First-principles data

Within DFT (r2SCAN), orthorhombic Nb$_{3}$Rh$_{3}$Pd$_{2}$ [#71] is found to have a field gradient Vzz (Pd) of 1.71 ×10²¹ V/m², a field gradient's asymmetry (Pd) of 0.98, a quadrupole coupling size (Pd) of 27.3 MHz and a highest NQR line (Pd) of 7.24 MHz. Within DFT (r2SCAN), Pr2MoC2 [P42/mnm] is found to have a states at the Fermi level per eV per atom of its element (Pr 5d) of 0.47, a states at the Fermi level per eV per atom of its element (Mo 4d) of 0.86 and a states at the Fermi level per eV per atom of its element (C 2p) of 0.15. tetragonal Mg$_{4}$Pd$_{5}$Zn [#123] was studied in DFT (r2SCAN), where its permittivity at 633 nm (ε1) equals -9.1 and its permittivity at 633 nm (ε2) equals 10. Within DFT (r2SCAN), hexagonal GdNiAl [#189] is found to have a site moments (Gd) of 7.11 μB. Zr₄AmLa₃O₁₄ [R-3m, rhombohedral] was studied in r2SCAN shifted to the HSE06 gap, where its refractive index at 589 nm (across c) equals 1.98 and its refractive index at 589 nm (along c) equals 1.99. Within DFT (r2SCAN), BaAu3Sn [P4/nmm] is found to have a mean Bader charge (Ba) of 1.40 e, a mean Bader charge (Au) of -0.60 e and a mean Bader charge (Sn) of 0.41 e. monoclinic Ba$_{2}$Sn$_{3}$S$_{8}$ [#12] was studied in r2SCAN+rVV10, where its electron mass (along b) equals 0.27 m_e, its electron mass (at 9° from [10−1]) equals 0.39 m_e and its electron mass (at 29° from the normal to the ab plane) equals 0.54 m_e. trigonal RbLiMn$_{2}$I$_{8}$ [#147] was studied in r2SCAN+U+rVV10, where its field gradient's asymmetry (Mn) equals 0.00, its quadrupole coupling size (Mn) equals 0.606 MHz and its highest NQR line (Mn) equals 0.182 MHz. monoclinic Ca$_{4}$InSi [#15] was studied in DFT (r2SCAN), where its formation energy equals -0.45 eV/atom. Within DFT (r2SCAN), orthorhombic Y$_{2}$Si$_{3}$ [#44] is found to have a reflectance (450 nm) of 46 %, a reflectance (550 nm) of 48 %, a reflectance (633 nm) of 50 % and a reflectance (650 nm) of 50 %. Within DFT (r2SCAN), monoclinic Pd$_{2}$Ag$_{8}$Au [#12] is found to have an interband ε2 (3 eV) of 6.0 and an interband ε2 (5 eV) of 4.1. hexagonal Ti$_{3}$C$_{2}$Bi [#194] was studied in DFT (r2SCAN), where its nearest neighbours (Ti–C) equals 2.10 Å and its nearest neighbours (Ti–Bi) equals 3.05 Å. monoclinic CoIr$_{3}$ [#12] was studied in DFT (r2SCAN), where its states at the Fermi level equals 0.80 per eV per atom. Within DFT (r2SCAN), tetragonal Pt$_{6}$AuAl [#123] is found to have an absorption of a small sphere in water (400 to 700 nm) of 15 μm²/μm³ and an absorption of a small sphere in water (700 to 1350 nm) of 3.7 μm²/μm³. Within r2SCAN+rVV10, monoclinic C$_{28}$H$_{26}$N$_{2}$O$_{4}$Ti [#5] is found to have an electron density of states mass of 16 m_e, an effective density of conduction states at 300 K of 1.6e+21 per cm³, a distance to the next conduction band of 1.25 eV, a hole mass of 6.3 m_e, a hole density of states mass of 5.7 m_e and an effective density of valence states at 300 K of 3.4e+20 per cm³. CrPt2Si3 [Pmc21] was studied in DFT (r2SCAN), where its field gradient Vzz (Cr) equals -3.59 ×10²¹ V/m², its field gradient's asymmetry (Cr) equals 0.49, its quadrupole coupling size (Cr) equals 13.0 MHz and its highest NQR line (Cr) equals 6.76 MHz. monoclinic Na$_{3}$Sc$_{2}$RuO$_{6}$ [#12] was studied in DFT (r2SCAN), where its calculated least direct gap equals 0.60 eV. Within DFT (r2SCAN), hexagonal CaMg$_{14}$Hf [#187] is found to have a nearest neighbours (Mg–Hf) of 3.10 Å, a nearest neighbours (Mg–Mg) of 3.10 Å and a nearest neighbours (Ca–Mg) of 3.25 Å. monoclinic Y$_{4}$Mg$_{7}$Ge$_{6}$ [#12] was studied in DFT (r2SCAN), where its states at the Fermi level per eV per atom of its element (Y 4d) equals 0.82, its states at the Fermi level per eV per atom of its element (Ge 4s) equals 0.014 and its states at the Fermi level per eV per atom of its element (Ge 4p) equals 0.14. Within DFT (r2SCAN), tetragonal Zr$_{2}$RuZn [#123] is found to have an absorption of a small sphere in water (400 to 700 nm) of 13 μm²/μm³ and an absorption of a small sphere in water (700 to 1350 nm) of 3.8 μm²/μm³. Within r2SCAN+rVV10 shifted to the HSE06 gap, rhombohedral KScIn$_{2}$Cl$_{6}$ [#148] is found to have an onset of direct absorption at 1 per μm of 4.10 eV, a calculated onset above band gap of 0.02 eV, an onset of direct absorption at 10 per μm of 4.16 eV, a direct absorption at 589 nm of 0.00 per μm and an efficiency of an ideal solar cell 0.5 μm thick by direct absorption of 0.0 %. Sc3N2 [P-3m1] was studied in DFT (r2SCAN), where its interband ε2 (0.5 eV) equals 12, its interband ε2 (0.75 eV) equals 16, its interband ε2 (1 eV) equals 16, its interband ε2 (1.25 eV) equals 21, its interband ε2 (1.5 eV) equals 15 and its interband ε2 (2 eV) equals 9.5. Within DFT (r2SCAN), Mg2Ni6B [Fm-3m] is found to have a field gradient Vzz (Mg) of 0.00 ×10²¹ V/m², a field gradient Vzz (Ni) of 0.37 ×10²¹ V/m², a field gradient's asymmetry (Ni) of 0.00, a quadrupole coupling size (Ni) of 1.46 MHz, a highest NQR line (Ni) of 0.731 MHz and a field gradient Vzz (B) of 0.00 ×10²¹ V/m². orthorhombic Ca$_{3}$Ag$_{4}$Au$_{4}$ [#71] was studied in DFT (r2SCAN), where its absorption of a small sphere in water (400 to 700 nm) equals 34 μm²/μm³ and its absorption of a small sphere in water (700 to 1350 nm) equals 4.8 μm²/μm³.